{"formula": "tetragonal Ba₃FGaO₄", "sg": "#140", "xc": "SevenNet-l3i5 (machine-learned potential)", "lowest Γ-point phonon frequency excluding acoustic modes (imaginary reported as negative) [cm⁻¹]": 24.91}
{"formula": "hexagonal Au₂Sb₃", "sg": "#194", "xc": "PET-OMat-S (machine-learned potential)", "lowest Γ-point phonon frequency excluding acoustic modes (imaginary reported as negative) [cm⁻¹]": 14.56}
{"formula": "trigonal Bi₂O₆Ra", "sg": "#162", "xc": "PBEsol", "lowest Γ-point phonon frequency excluding acoustic modes (imaginary reported as negative) [cm⁻¹]": 70.07}
{"formula": "triclinic C₆H₆Ga₂F₂O₄", "sg": "#2", "xc": "r2SCAN+D4", "lowest Γ-point phonon frequency excluding acoustic modes (imaginary reported as negative) [cm⁻¹]": 65.70, "average high-frequency dielectric constant": 2.793, "n_avg (long-wavelength limit, mean over directions)": 1.671}